First-principles data

| crystal | symmetry | system | theory | result |
|---|---|---|---|---|
| lead titanium oxide | Cmm2 | P atom occupying an O lattice site (PO) (2-fold site), under -2.4% of biaxial strain in the (110) plane, 1 in 24 | HSE06 | calculated energy of the lowest unoccupied state relative to the highest occupied state 1.248 eV; net spin magnetization integrated over the cell 1 μ_B; highest spin magnetic moment among all atomic sites 0.328 μ_B |
| Ga2AlN3 | P3m1 | C substituting for N (site 1 of 6), 5.56% C | LDA | calculated energy of the lowest unoccupied state relative to the highest occupied state 0.000 eV |
| WO3 | Pm-3m | N substituting for O, 1 in 24 | PBEsol | calculated energy of the lowest unoccupied state relative to the highest occupied state 0.000 eV |
| BaBi2Mg2 | P-3m1 | In atom occupying a Mg lattice site (InMg), under +1.5% of biaxial strain in the (0001) plane, 25% In | AM05 | calculated energy of the lowest unoccupied state relative to the highest occupied state 0.000 eV |
| YSc2InN4 | P4/mmm | O substituting for N (next to 2 In and 4 Sc), 1 in 16 | PBEsol | calculated energy of the lowest unoccupied state relative to the highest occupied state 0.000 eV |
| ordered Mg0.25Zn0.75S | Pmm2 | P atom occupying a S lattice site (PS) (next to 2 Mg and 2 Zn), under +3% of biaxial strain in the (001) plane, 6.25% P | RPBE | calculated energy of the lowest unoccupied state relative to the highest occupied state 0.127 eV |
| Br2Cs2I4Sn | I4/mmm | Cl atom occupying a Br lattice site (ClBr), 1 in 8 | PBE0 | calculated energy of the lowest unoccupied state relative to the highest occupied state 2.000 eV |
| ordered W0.5Mo0.5S1.5Te0.5 | P3m1 | P atom occupying a S lattice site (PS) (site 2 of 3), under +3% of biaxial strain in the (0001) plane (on the ordered crystal's own axes), 1 in 12 | PBE+D3(BJ) | calculated energy of the lowest unoccupied state relative to the highest occupied state 0.000 eV |